First-principles data

Cs3RbAu2P2 (Pm)
functional: r²SCAN+SOC
hole mass (harmonic mean over directions): 0.994 m_e

KBeAs (P-6m2)
functional: r²SCAN
remark: doubtful
hole mass (harmonic mean over directions): 0.371 m_e

K2TeBr4I2 (C2/m)
functional: v2-sregTM
hole mass (harmonic mean over directions): 1.284 m_e

CsNaPH (P3m1)
functional: r²SCAN
hole mass (harmonic mean over directions): 1.541 m_e

Li2BaSiS4 (I-42m)
functional: r²SCAN
hole mass (harmonic mean over directions): 0.955 m_e

In2MnMgF6 (Fm-3m)
functional: HSE06
hole mass (harmonic mean over directions): 1.465 m_e
largest spin moment on one atom: 4.497 μB

BaSeI (Immm)
functional: r²SCAN
remark: doubtful
hole mass (harmonic mean over directions): 2.487 m_e

CsRbHCl (R3m)
functional: LDA (VWN)
remark: doubtful
hole mass (harmonic mean over directions): 5.416 m_e

Cs3Cu3As2 (R-3m)
functional: HSE06
hole mass (harmonic mean over directions): 0.887 m_e

ZnSnSe3 (R-3)
functional: PBEsol
remark: doubtful: the gap is so narrow that the bands may be inverted
hole mass (harmonic mean over directions): 0.367 m_e

BeCd3Te2Se2 (Cmm2)
functional: BEEF-vdW
remark: doubtful
hole mass (harmonic mean over directions): 0.646 m_e

Cs2SrCl4 (I4/mmm)
functional: HLE16
remark: doubtful
hole mass (harmonic mean over directions): 5.985 m_e

PtSeBr2 (P21/m)
functional: TPSS
hole mass (harmonic mean over directions): 1.183 m_e

Ag2InBS4 (I-4)
functional: r²SCAN
hole mass (harmonic mean over directions): 0.781 m_e

TlGaCl5F (P1)
functional: r²SCAN
remark: doubtful
hole mass (harmonic mean over directions): 2.234 m_e

MgZnPtO4 (Imma)
functional: r²SCAN
hole mass (harmonic mean over directions): 1.713 m_e

SrGeSO6 (P312)
functional: PBEsol
remark: doubtful
hole mass (harmonic mean over directions): 4.611 m_e

Al4Si4Te3S (Pm)
functional: rVV10
hole mass (harmonic mean over directions): 0.384 m_e
shear modulus (Hill average): 20.25 GPa
Young's modulus (Hill average): 50.77 GPa
highest zone-centre vibration of the computed cell: 469.7 cm⁻¹
energy of mixing from AlSiTe and AlSiS in the R-3m structure: 10.84 meV/atom
Poisson's ratio (Hill average): 0.254

ordered AlP0.75As0.25 (P-4m2)
functional: WC
hole mass (harmonic mean over directions): 0.330 m_e

Cs2MgI2Br2 (I4/mmm)
functional: r²SCAN
hole mass (harmonic mean over directions): 1.616 m_e
highest zone-centre vibration of the computed cell: 193.4 cm⁻¹
energy of mixing from Cs2MgBr4 and Cs2MgI4 in the I4/mmm structure: -22.04 meV/atom

NaCa2SbO (P4/mmm)
functional: PBEsol
hole mass (harmonic mean over directions): 0.140 m_e
shear modulus (Hill average): 45.21 GPa
Young's modulus (Hill average): 107.3 GPa
elastic constant C11: 116.1 GPa
elastic constant C12: 37.15 GPa

LiSrAs (P4/nmm)
functional: r²SCAN+SOC
remark: doubtful
hole mass (harmonic mean over directions): 0.321 m_e

RbNaCdTe2 (I-4m2)
functional: mBEEF
hole mass (harmonic mean over directions): 0.573 m_e

MgBeZn2S4 (R3m)
functional: mTASK
hole mass (harmonic mean over directions): 0.629 m_e

SrPbF6 (R-3)
functional: HSE06
remark: doubtful
hole mass (harmonic mean over directions): 5.867 m_e

Rb3Sc3Te4Se2 (C2/m)
functional: r²SCAN
hole mass (harmonic mean over directions): 0.364 m_e
highest zone-centre vibration of the computed cell: 248.4 cm⁻¹
energy of mixing from RbScTe2 and RbScSe2 in the R-3m structure: 14.48 meV/atom

AlAsSnSe (P3m1)
functional: r²SCAN+D3(BJ)
hole mass (harmonic mean over directions): 0.296 m_e

Ag2CdGeSe2Te2 (Fmm2)
functional: HSE12s
remark: doubtful
hole mass (harmonic mean over directions): 0.215 m_e

Fr2NaScBr2Cl4 (I4/mmm)
functional: r²SCAN
hole mass (harmonic mean over directions): 1.528 m_e

RuAuF6 (R-3)
functional: r²SCAN
remark: not the ground state; doubtful
hole mass (harmonic mean over directions): 0.827 m_e

Li2SnPbSe3 (Cm)
functional: r²SCAN
hole mass (harmonic mean over directions): 0.560 m_e
highest zone-centre vibration of the computed cell: 378.8 cm⁻¹
energy of mixing from Li2Sn2Se3 and Li2Pb2Se3 in the C2/m structure: -0.982 meV/atom

ordered MgSe0.5Te0.5 (P4/mmm)
functional: r²SCAN
hole mass (harmonic mean over directions): 0.383 m_e